DFT results

ordered Ge0.25Si0.75C (space group Pmm2); r2SCAN+rVV10; density of states within about 0.2 eV of the Fermi level 0.161 states/eV per atom